Calculated properties

the reaction Rh(hfac)(CO)2(g) + 7/8 O2(g) → Rh(s) + 5/4 CF4(g) + 23/4 CO(g) + HF(g) (hfac: hexafluoroacetylacetonate) was studied in rev-vdW-DF2 (remark: this method missed its lab check, putting depositions too far uphill), where its electronic contribution to the reaction energy equals 0.63 eV, its free energy change of the reaction at 200 °C, 1 bar of each gas equals -4.30 eV, its free energy change of the reaction at 300 °C, 1 bar of each gas equals -5.23 eV and its free energy change of the reaction at 400 °C, 1 bar of each gas equals -6.15 eV.
An N atom (in C8H17Cu2N2; bonded to 2 C and Cu; one of 2 alike) of the adsorbed product of the step O-H* + [Cu(iPr-amd)]2 → O-Cu2(iPr-amd)* + HiPr-amd (iPr-amd = N,N'-diisopropylacetamidinato) on hydroxylated α-Al2O3(0001) termination with 15.3 μ-OH/nm² (0.73 nm⁻² coverage) was studied in HSE06 ΔSCF on r²SCAN+rVV10 geometries (remark: its lab check passed, but had no case like this; the product may have lower forms), where its E_B(N 1s) (adsorbate-free surface E_vac = 0, calibrated to one experimental line) equals 402.46 eV.
antipolar orthorhombic (Pbca) Hf0.5Zr0.5O2 (clamped to the polar phase's (101) plane at -3% biaxial strain, in its own lowest orientation, one quasi-random Hf16Zr16O64 cell) was studied in r²SCAN+rVV10 (remark: not checked against measurements), where its energy relative to the polar orthorhombic Pca2_1 film equals -32.1 meV per formula unit.
Within HSE, B on Si's site near the interface of SiO2 on the polar faces of 4H-SiC (1.5 Å into the 4H-SiC from interface 2, the C face, (000-1), of 4H-SiC against SiO2, at a site bonded to 4 C) (remark: one site in one model; this method missed its lab check) is found to have a C-13 isotropic hyperfine constant (A_iso) on the maximum-spin atom, charge state 0 of 113.5 MHz.
HO2⁻ oxidation of the silicon–hydrogen bond of SiH(OH)2-H in aqueous medium (3 extra explicit H2O, [etchant] = 1 M, multistep oxidation pathway) was studied in ωB97M-V/SMD//B3LYP-D4 (remark: this method missed its lab check; probably too high, as this functional overestimates saddles with a long O-O bond), where its ΔG(25 °C) for separated reactants → TS2 (Si–H and O–O cleavage with H–O formation and H transfer) equals 53.8 kJ/mol.
Within GGA-PBEsol, the band of the bend of OH bonded to Ga and In (the lower in wavenumber of 2 such; one mode per cell) at the reacting site after the step O-H* + HfCl4 → O-HfCl3* + HCl on a-InGaZnO4 surface at a coverage of 6.9 OH/nm² (cell area 1.2 nm²) (remark: such values missed their lab check in r2SCAN+rVV10; one small patch, and a learned potential made the glass; the product may have lower forms) is found to have a ν̃_harm of 894 1/cm.
Co on the Si site in 3C-carborundum (3C polytype, charge -2, spin 3/2, about Td symmetry, nucleus: C with 4 Si at 1.88 to 1.89 Å, 5.66 Å from the atom with the most spin, mean of 4 alike) was studied in r²SCAN on HSE06 geometries, where its atomic spin population (Voronoi partitioning) equals 0.001 electrons.
Within HSE06 on r²SCAN geometries, an O atom (bonded to 2 In, 1 Ga and 1 Zn at 1.85 to 2.26 Å) in amorphous 2:3:1 indium-gallium-zinc oxide (sample 5, generated by quenching, no defect introduced) (remark: such values missed their lab check; a learned potential made the glass) is found to have a ¹⁷O NMR quadrupolar coupling parameter C_Q of 3.63 MHz.
Within B2GP-PLYP-D3(BJ)//ωB97X-D3(BJ), gaseous Ti(NMe2)3(SMe) (name: tris(dimethylamido)(methanethiolato)titanium) (remark: not checked against measurements) is found to have a vertical ionisation energy (VIE) of 7.58 eV, an adiabatic ionization energy of 7.06 eV, an EA_adiab of 0.44 eV and an E(neutral) − E(anion) at the anion's equilibrium geometry of 0.92 eV.
An O vacancy complexed with F on the O site in C-type scandium(III) oxide (in the lowest-energy configuration along its migration path) was studied in HSE (remark: the pair may not be bound; a rival form or path lies close; not checked against measurements), where its P_min (q = +3, E_F at VBM), lowest principal value of the elastic dipole tensor P_ij (P > 0 for expansion) equals 2.6 eV, its P_2 (principal elastic dipole components ordered P_1 ≤ P_2 ≤ P_3, positive = expansive), q = +3, E_F = E_VBM equals 6.4 eV and its largest eigenvalue of the defect force-dipole tensor at charge +3, with the Fermi level at the valence band edge (positive when the defect expands the lattice) equals 8.7 eV.
substitutional Ge on the W site in amorphous Ni55W45 (mean of the per-site values) was studied in RPBE on r²SCAN geometries (remark: not checked against measurements; a learned potential made the glass; some hops end in hardly any well; only 1 site gave a value; sites were chosen for an easy hop of the host's atom), where its barrier to jump into a neighbouring W vacancy equals 0.08 eV.
the reaction ScCp3* → ScCp2* + (Cp)* on Al/Sc-terminated Al3Sc(111) precovered with 6.9 H per nm² (surface cell area 2.03 nm²) was studied in harmonic transition-state theory on rev-vdW-DF2 (remark: this method missed its lab check on clean surfaces' barriers; the surface itself rearranges; the search may have missed a lower arrangement of the layer; only an estimate, as no saddle converged; may be too fast, as any rise to the separated fragments isn't counted), where its lg(k_fwd/s⁻¹) at 200 °C equals 10.4, its lg(k_fwd/s⁻¹) at 300 °C equals 10.7 and its lg(k_fwd/s⁻¹) at 400 °C equals 11.0.
Within harmonic transition-state theory on r²SCAN+rVV10//rev-vdW-DF2, the reaction TiCpCl3* → TiCpCl2* + Cl* on Si-terminated C54-TiSi2(111) precovered with 13.9 H per nm² (surface cell area 1.36 nm²) (remark: the same calculation in rev-vdW-DF2 missed its lab check on clean surfaces' barriers; the surface itself rearranges; may include a further rebuilding of the surface; may be too fast, as any rise to the separated fragments isn't counted) is found to have a lg(k_fwd/s⁻¹) at 200 °C of 2.5, a lg(k_fwd/s⁻¹) at 300 °C of 4.1, a lg(k_fwd/s⁻¹) at 400 °C of 5.3 and a log10 of the reactive sticking coefficient at 300 °C, neglecting site blocking by the layer of -8.3.
the vapour-phase ligand metathesis SiH2(CH3)(N(CH3)2) + AlH3 → SiH3N(CH3)2 + AlH2(CH3) was studied in transition-state theory with Eckart tunneling on ωB97M-V//ωB97X-D3(BJ) (remark: not checked against measurements), where its log10(k_∞/cm³ molecule⁻¹ s⁻¹) at 100 °C equals -22.9, its log10(k_∞/cm³ molecule⁻¹ s⁻¹) at 200 °C equals -21.1, its log10(k_∞/cm³ molecule⁻¹ s⁻¹) at 300 °C equals -19.8 and its log10(k_∞/cm³ molecule⁻¹ s⁻¹) at 400 °C equals -19.0.
Within ωB97M-V//ωB97X-D3(BJ), an intermediate in the gas-phase ligand metathesis ScCl3 + In(CH3)3 → Sc(CH3)Cl2 + In(CH3)2Cl (singlet state, after bond formation but before bond cleavage) (remark: not checked against measurements) is found to have a 298 K enthalpy referenced to the isolated reactants of -128.9 kJ/mol.
Within PBEsol ΔSCF on r²SCAN+rVV10 geometries, a C atom (bonded to 2 H and C, and to Si of the surface) of intact adsorbed GaEt3 on bare (0001)-oriented β-Si3N4 surface (0.67 nm⁻² coverage) (remark: not checked against measurements; the surface is metastable, as it has a lower form; partly dissociated, with a bond stretched by over 18%; at best metastable, as a reacted form is lower) is found to have a C 1s BE shift from C bonded to 2 H, C and Ga in gaseous GaEt3 of 0.55 eV.